First-principles data

cubic KMnCl3, (111) biaxial strain, ε = -3% by G0W0+BSE => binding energy of the lowest direct exciton 1.132 eV, energy of the lowest bright exciton 5.664 eV, refractive index at 589 nm with excitons 1.722
CuAu-ordered CuInS2 [P-4m2], +1.6% biaxial strain in the (001) plane, other dimensions held by DFT-PBEsol => calculated band gap 0.00 eV [observed: unstrained CuInS2 (phase not stated): band gap 1.45 eV (photocathode material)]
CoZrO3 [R-3, no. 148] by DFT-HSE06 => volume 11.6 Å³ per atom
MnFe2PdNi2 [Pmmm, no. 47], at 3 gigapascals by DFT-PBEsol => density of states within about 0.4 eV of the Fermi level 0.966 states/eV per atom, largest spin moment on one atom 2.836 μB
Mn3FeCo2Ni6 [Pmm2], +2% biaxial strain in the (001) plane by MEAM (force field) => energy relative to the unstrained cell 8.525 meV/atom, mean in-plane stress, positive in tension 5.890 GPa
Pd3Ni4 [Imm2], no spin by HISS (remark: doubtful: it includes the strain energy of another functional's geometry) => energy relative to the ferromagnetic start 849.6 meV per Ni atom
Ta2Ir5RuGe4 [I4/mmm, no. 139] by DFT-PBEsol => volume 14.5 Å³ per atom
Y3NiIn5 [P-62m] by DFT-HSE06 => bulk modulus 74 GPa